Computed values

reaction Ti(N(CH3)2)2Cl2* + SiCl3* → Ti(N(CH3)2)2Cl* + SiCl4* on Si-terminated C49-TiSi2(021) (axes a < c < b) by r2SCAN+rVV10//rev-vdW-DF2 (remark: the same calculation in rev-vdW-DF2 missed its lab check; further bonds break past the saddle) -> activation barrier with respect to the separately adsorbed reactants 1.48 eV
HfF4(100) with one added HfF4 unit, reaction HfI* + F* + HI(g) → HfI2* + HF(g) at the added Hf atom (originally bonded to 6 F), 1.52 nm² cell by r2SCAN+rVV10 (remark: not checked against measurements) -> energy change on ligand uptake 0.40 eV